[HSE] orthorhombic aluminum thiophosphate (P222): computed band-gap energy = 3.67 eV
[r²SCAN+rVV10] trigonal chromium disulfide (P3̄m1): computed band-gap energy = 0.00 eV
[HSE] monoclinic Ca₇NbSi₂N₉ (P2₁/m): computed band-gap energy = 3.16 eV
[r²SCAN+rVV10] Al(OH)2At·2H2O (C2/c): computed band-gap energy = 3.99 eV
[r²SCAN] monoclinic Co₂Ni₇Pt₂ (C2/m): computed band-gap energy = 0.00 eV
[HSE] orthorhombic Ca₄As₃ (Pbam): computed band-gap energy = 1.13 eV
[HSE] K2VOF5 (Cm): computed band-gap energy = 4.96 eV
[r²SCAN] rhombohedral MgOsF₆ (R3̄): computed band-gap energy = 0.62 eV
[HSE] Sr2CrO3Cl (P4/nmm): computed band-gap energy = 3.85 eV
[HSE] tetragonal Mg₂FeRh₄Ge (P4/mmm): computed band-gap energy = 0.00 eV
[HSE] orthorhombic Rb₂Mg₅P₄ (Cmcm): computed band-gap energy = 2.70 eV
[HSE] Ba3WO5Cl2 (Cmcm): computed band-gap energy = 5.14 eV
[r²SCAN] ScTiNb (P4/nmm): computed band-gap energy = 0.00 eV
[HSE] monoclinic Rb₃NaPd₂As₂ (Pm): computed band-gap energy = 0.00 eV
[r²SCAN+rVV10] trigonal CsNaAg₂Po₂ (P3̄m1): computed band-gap energy = 0.33 eV
[HSE] CsCe2S6 (Amm2): computed band-gap energy = 0.70 eV